{"compound": "CaAg8Al4", "space_group": "I4/mmm", "method": "r2SCAN meta-GGA", "⟨q_Bader⟩(Ca) [e]": 1.43, "⟨q_Bader⟩(Ag) [e]": -0.64, "⟨q_Bader⟩(Al) [e]": 0.91}
{"compound": "ScIn4Cl7", "space_group": "C2/m", "method": "r²SCAN+rVV10", "⟨q_Bader⟩(Sc) [e]": 2.01, "⟨q_Bader⟩(In) [e]": 0.79, "⟨q_Bader⟩(Cl) [e]": -0.74}
{"compound": "U4Re7Si6", "space_group": "Im-3m", "method": "r2SCAN meta-GGA", "⟨q_Bader⟩(U) [e]": 1.40, "⟨q_Bader⟩(Re) [e]": -0.52, "⟨q_Bader⟩(Si) [e]": -0.33}
{"compound": "BaGaAlO4", "space_group": "C2", "method": "r2SCAN meta-GGA", "⟨q_Bader⟩(Ba) [e]": 1.64, "⟨q_Bader⟩(Ga) [e]": 1.92, "⟨q_Bader⟩(Al) [e]": 2.56, "⟨q_Bader⟩(O) [e]": -1.53}
{"compound": "Li2Cd(CO3)2", "space_group": "R-3", "method": "r²SCAN+rVV10", "⟨q_Bader⟩(Li) [e]": 0.91, "⟨q_Bader⟩(Cd) [e]": 1.42, "⟨q_Bader⟩(C) [e]": 2.36, "⟨q_Bader⟩(O) [e]": -1.33}
{"compound": "BaGe7N10", "space_group": "Pc", "method": "r2SCAN meta-GGA", "⟨q_Bader⟩(Ba) [e]": 1.62, "⟨q_Bader⟩(Ge) [e]": 2.15, "⟨q_Bader⟩(N) [e]": -1.66}
{"compound": "KScTe2O8", "space_group": "C2/c", "method": "r2SCAN meta-GGA", "⟨q_Bader⟩(K) [e]": 0.87, "⟨q_Bader⟩(Sc) [e]": 2.18, "⟨q_Bader⟩(Te) [e]": 3.43, "⟨q_Bader⟩(O) [e]": -1.24}
{"compound": "PdCuAu6", "space_group": "P4/mmm", "method": "r2SCAN meta-GGA", "⟨q_Bader⟩(Pd) [e]": 0.07, "⟨q_Bader⟩(Cu) [e]": 0.44, "⟨q_Bader⟩(Au) [e]": -0.09}
{"compound": "CrMnIr2", "space_group": "P4/mmm", "method": "r2SCAN meta-GGA", "⟨q_Bader⟩(Cr) [e]": 0.98, "⟨q_Bader⟩(Mn) [e]": 0.80, "⟨q_Bader⟩(Ir) [e]": -0.89}
{"compound": "AlB2-type TiB2", "space_group": "P6/mmm", "method": "r2SCAN meta-GGA", "⟨q_Bader⟩(Ti) [e]": 1.54, "⟨q_Bader⟩(B) [e]": -0.77}
{"compound": "PdPt3In4", "space_group": "R3", "method": "r2SCAN meta-GGA", "⟨q_Bader⟩(Pd) [e]": -0.47, "⟨q_Bader⟩(Pt) [e]": -0.89, "⟨q_Bader⟩(In) [e]": 0.79}
{"compound": "Ca2GaNbO6", "space_group": "C2/m", "method": "r2SCAN meta-GGA", "⟨q_Bader⟩(Ca) [e]": 1.61, "⟨q_Bader⟩(Ga) [e]": 2.04, "⟨q_Bader⟩(Nb) [e]": 2.85, "⟨q_Bader⟩(O) [e]": -1.35}